Simulation summary

Compound	Symmetry	Case	Theory	Remark	Solute–vacancy binding energy (positive = attractive) [eV]
RuAl	Pm-3m	Zn diffusion via vacancies, replacing aluminum, with an aluminum-site vacancy as its partner	optB86b-vdW on r2SCAN geometries	not checked against measurements; a structure wasn't relaxed in its final electronic state; the vacancy wasn't relaxed in its final electronic state	0.22